{"compound": "F_i in low-density a-InGaZnO₄ (ρ = 4.75 g/cm³)", "system": "per-site values, averaged", "method": "DD-PBE0", "remark": "a learned potential made the glass; not checked against measurements; a lower hop is often missed; one hop doesn't show how mobile it is", "minimum F jump barrier, charge state -1 [eV]": 0.86}
{"compound": "gaseous Cr(CO)4(CNMe)", "system": "name: tetracarbonyl(methyl isocyanide)chromium", "method": "binary-encounter-Bethe (BEB) theory on G0W0 levels//ωB97X-D3(BJ)", "remark": "not checked against measurements", "k_ion (Maxwellian electrons, kBT = 2 eV) [m³/s]": 1.1e-15, "k_ion (Maxwellian electrons, kBT = 3 eV) [m³/s]": 6.1e-15, "k_ion (Maxwellian electrons, kBT = 5 eV) [m³/s]": 3.2e-14, "k_ion (Maxwellian electrons, kBT = 10 eV) [m³/s]": 1.5e-13}
{"compound": "a regular Hf-O bond near the interface of amorphous HfO2 on monolayer MoS2", "system": "1.6 Å into the amorphous HfO2 from interface 1, total charge 0, reaction: Hf-O + H2 → Hf-H + H-O", "method": "HSE06+D3(BJ) + transition-state theory with a kT/h prefactor", "remark": "one path at one site in one model; not checked against measurements", "log10 of the forward rate constant (s⁻¹) from the ZPE-corrected barrier at 125 °C": 7.3, "log10 of the forward rate constant (s⁻¹) from the ZPE-corrected barrier at 400 °C": 9.9, "log10 kr (s⁻¹, ZPE-corrected, T = 125 °C)": 10.9, "log10 kr (s⁻¹, ZPE-corrected, T = 400 °C)": 12.0}
{"compound": "wurtzite-phase AlN(0001) layer between two palladium (001) contacts held at the same potential", "system": "single-domain film of 8 cation layers, abrupt interfaces, fcc-Pd coherently strained to the film", "method": "PBEsol on r2SCAN+rVV10 geometries", "remark": "the same calculation in HSE06 missed its lab check", "Φn (P pointing away from the interface) [eV]": 3.10, "electron barrier height for polarization directed toward the interface [eV]": 2.65, "EF − EV at the interface that the polarisation points away from [eV]": 1.11, "φBp at the interface where P points from the film into the electrode [eV]": 1.55}
{"compound": "amorphous-phase Ni₅₄Al₃₆N₁₀", "system": "melt-quench amorphous model, starting magnetic order ferromagnetic", "method": "LDA on PBEsol geometries", "remark": "a learned potential made the glass", "mean site moment size [μ_B]": 0.00, "maximum atomic magnetic moment magnitude [μ_B]": 0.00}
{"compound": "earliest intermediate in H₃O⁺-mediated aqueous hydrolysis of the Si-N linkage of the silicon nitride cluster model Si(NH₂)₂(OH)-NHSiH₃", "system": "2 further explicit waters, etchant at 1 mol/L, associative path; at this point: adduct", "method": "B3LYP-D4/C-PCM", "internuclear distance of the scissile Si–N bond to the leaving group [angstrom]": 1.724}
{"compound": "gas-phase reaction TaHI₄ + H₂ → TaH₂I₃ + HI", "method": "transition-state theory with Eckart tunneling on ωB97M-V//ωB97X-D3(BJ)", "remark": "this method missed its lab check on rates", "log10 of the per-collision reaction probability at 100 °C in the high-pressure limit": -19.5, "log10 of the per-collision reaction probability at 200 °C in the high-pressure limit": -15.9, "log10 of the per-collision reaction probability at 300 °C in the high-pressure limit": -13.6, "log10 of the per-collision reaction probability at 400 °C in the high-pressure limit": -12.0}
{"compound": "zincblende cadmium telluride", "system": "Te self-interstitial (Teᵢ), M_tot = 0 μ_B at q = +2, M_tot = 1 μ_B at q = +1", "method": "HISS", "remark": "the same atoms are lower as another defect; one vibration describes it poorly; from an extrapolated curve; such barriers missed their lab check, and real ones can be far lower", "classical barrier for electron capture at charge state +2 (configuration-coordinate diagram) [eV]": 0.02, "activation barrier for capture of an electron at charge +2, Marcus model [eV]": 0.05, "Marcus activation energy for hole capture by the defect in charge state +1 [eV]": 0.20}
{"compound": "wurtzite gallium nitride", "system": "N self-interstitial adjacent to a Sc substitutional on Ga (Nᵢ–Sc_Ga), charge +1, spin 1, about Cs symmetry, nucleus: N with 1 N at 1.26 Å, 2 Ga at 1.98 Å and 1 Sc at 2.59 Å, part of the defect, 1.26 Å from the atom with the most spin", "method": "PBEsol on HSE06 geometries", "¹⁴N isotropic hyperfine coupling constant [MHz]": 6.74, "nitrogen-14 anisotropic hyperfine parameter (A∥ − a)/2 [MHz]": 8.40, "¹⁴N NQCC [MHz]": 0.55, "Voronoi atomic spin population ρ [electrons]": 0.668}
{"compound": "amorphous mixed oxide of indium, gallium and zinc in the atomic proportions 4:2:3", "system": "O atom (neighbours Zn at 1.95 Å (which has 4 O), Ga at 1.97 Å (5 O), In at 2.07 Å (5 O)), defect-free, melt-quenched sample 6, broadened by 1 eV, energy scale aligned to the experimental peak of ZnO", "method": "r2SCAN with half a core hole", "remark": "such values missed their lab check; a learned potential made the glass", "photon energy at which the O K-edge absorption cross section first reaches 0.25 Mb [eV]": 531.35, "normalized first moment of the O K-edge XAS spectrum over 528–548 eV [eV]": 538.70, "energy of the 1st of 3 peaks in the oxygen K-edge X-ray absorption spectrum [eV]": 535.7, "energy of the 2nd of 3 maxima in the oxygen K-edge X-ray absorption spectrum [eV]": 540.3, "photon energy at the 3rd of 3 O K-edge absorption maxima [eV]": 546.3}
{"compound": "Ru2Al3", "space_group": "I4/mmm", "system": "B migration by the interstitial mechanism", "method": "PBEsol on rescaled r2SCAN geometries", "remark": "not checked against measurements", "activation barrier for 3D migration neglecting zero-point vibrational energy [eV]": 2.17, "energy barrier to diffusion in 3D with zero-point vibrational energy from r2SCAN [eV]": 2.14}
{"compound": "zirconium carbide", "space_group": "Fm3̄m, cubic", "system": "Bi diffusing by the vacancy mechanism, Zr sublattice, paired with V_Zr, rich limits at the elemental references or the onset of spontaneous vacancy formation, other compounds not considered", "method": "RPBE on r2SCAN geometries", "remark": "the same calculation in r2SCAN missed its lab check; an upper bound; a lower path may be missing; diffusion in real samples may be far faster", "Ea for diffusion, equilibrium cv, Zr-rich [eV]": 8.97, "Ea for diffusion, equilibrium cv, C-rich [eV]": 8.09}
{"compound": "amorphous mixed oxide of indium, gallium and zinc in the atomic proportions 1:3:2", "system": "O atom (bonded to 2 Ga and 2 Zn; 2.64 Å from the defect) at interstitial H (charge -1; as H on metal; nearest metals Zn at 1.6 Å, Ga at 1.9 Å, Ga at 2.7 Å, Zn at 2.7 Å and Zn at 3.6 Å)", "method": "LAK on r2SCAN geometries", "remark": "such values missed their lab check; a learned potential made the glass; usually not the lowest form at this charge", "¹⁷O quadrupole coupling C_Q (eQV_zz/h) [MHz]": 2.78}
{"compound": "MgZnO₂, Pmc2₁ phase, with 6.25% of Mg replaced by Nb (1.3 × 10^21 cm^-3)", "system": "ordered alloy, neutral dopants in a periodic supercell, undoped r2SCAN lattice parameters, without SOC", "method": "LAK on r2SCAN geometries", "remark": "not checked against measurements", "CBM weight on Nb [%]": 2.4, "conduction band edge spin splitting (minority minus majority) [eV]": 0.049}
{"compound": "amorphous In-Ga oxide (In:Ga = 1:5)", "system": "Ga atom (neighbours O at 1.84, 1.85, 1.87 and 1.89 Å; nearest metal Ga at 3.17 Å; 3.3 Å from the defect) at interstitial H (charge +1; as a hydroxyl; nearest metals Ga at 2.4 Å, Ga at 2.5 Å, Ga at 2.6 Å, Ga at 2.8 Å and Ga at 3.1 Å)", "method": "HSE06 ΔSCF on r2SCAN geometries", "remark": "not checked against measurements; a learned potential made the glass; includes a lasting rearrangement of the glass; without the cell's charged background, about 0.2 eV higher per unit of positive charge", "Ga 2p BE shift vs. mean Ga BE of the defect-free film [eV]": 0.08}
{"compound": "amorphous In-Ga-Zn oxide (In:Ga:Zn = 2:1:3)", "system": "O atom (bonded to 1 In, 1 Ga and 2 Zn at 1.87 to 2.31 Å), defect-free, quenched sample 4", "method": "r2SCAN with semicore states", "remark": "such values missed their lab check; a learned potential made the glass; the sign means little, as η is near 1", "¹⁷O quadrupole coupling C_Q (eQV_zz/h) [MHz]": -2.85}